DFT results

- monoclinic Ni8Ir2Ga (space group No. 12): DFT-r2SCAN DOS at EF with SOC 1.06 per eV per atom
- monoclinic CaCuSn2 (space group No. 11): DFT-r2SCAN DOS at EF with SOC 0.26 per eV per atom
- orthorhombic Zr11Pt4Zn9 (space group No. 65): DFT-r2SCAN DOS at EF with SOC 0.53 per eV per atom, cohesive energy per atom with spin-orbit coupling (SOC) 4.54 eV atom⁻¹
- orthorhombic CaPdSn2 (space group No. 63): DFT-r2SCAN DOS at EF with SOC 0.31 per eV per atom
- Mg2Ir2Si (space group C2/c): DFT-r2SCAN DOS at EF with SOC 0.16 per eV per atom, cohesive energy per atom with spin-orbit coupling (SOC) 4.79 eV atom⁻¹
- tetragonal SrHfTaIr2 (space group No. 119): DFT-r2SCAN DOS at EF with SOC 0.58 per eV per atom
- orthorhombic ZrTaW (space group No. 74): DFT-r2SCAN DOS at EF with SOC 1.04 per eV per atom, cohesive energy per atom with spin-orbit coupling (SOC) 6.96 eV atom⁻¹
- rhombohedral U2Ru3Be (space group No. 166): DFT-r2SCAN DOS at EF with SOC 0.98 per eV per atom
- orthorhombic W3IrB3 (space group No. 63): DFT-r2SCAN DOS at EF with SOC 0.43 per eV per atom, cohesive energy per atom with spin-orbit coupling (SOC) 7.13 eV atom⁻¹
- monoclinic La3BiPN (space group No. 11): r2SCAN+rVV10 DOS at EF with SOC 0.04 per eV per atom
- monoclinic MnRh2Pt3 (space group No. 15): DFT-r2SCAN DOS at EF with SOC 1.05 per eV per atom, cohesive energy per atom with spin-orbit coupling (SOC) 5.14 eV atom⁻¹
- monoclinic InPa2Se6 (space group No. 12): r2SCAN+rVV10 DOS at EF with SOC 0.41 per eV per atom
- tetragonal Ca2AgAu3Ge4 (space group No. 115): DFT-r2SCAN DOS at EF with SOC 0.34 per eV per atom
- tetragonal InSn2Sb3 (space group No. 139): r2SCAN+rVV10 DOS at EF with SOC 0.52 per eV per atom
- orthorhombic Zr7Rh2Pt2 (space group No. 44): DFT-r2SCAN DOS at EF with SOC 0.89 per eV per atom, cohesive energy per atom with spin-orbit coupling (SOC) 6.14 eV atom⁻¹
- monoclinic Ta2VTe6 (space group No. 12): r2SCAN+rVV10 DOS at EF with SOC 0.27 per eV per atom